Calculated properties

Compound  System  Method  Remark  Energy of the most stable bound configuration located relative to reactants at infinite separation [eV]  Reaction energy from the most strongly bound state found to the separated products [eV]
HfO$_2$($\bar{1}$11) (monoclinic, fluorinated surface, 18.3 F/nm²)  ligand transfer F* + In(CH3)3 → CH3* + InF(CH3)2, which hands CH3 to a top Hf atom (originally bonded to 5 F and 3 O), surface area of 1.31 nm² per cell  r2SCAN+rVV10  not checked against measurements; the starting site has a lower form; the surface is metastable, as it has a lower form  -1.52  2.54